compound	system	method	remark	smallest of the 5 scissile hafnium–carbon bond distances at the transition state [Å]	longest of the 5 scissile Hf–C bond lengths in the TS geometry [Å]	lower bound on the imaginary frequency of the transition state [cm^-1]
clean Pt(111)	reaction HfCp2Me2 → Hf(C5H5)Me2* + C5H5* (HfCp2Me2 = bis(cyclopentadienyl)dimethylhafnium), 1.07 nm² supercell	r2SCAN+rVV10	its electronic state is in doubt	2.57	3.58	38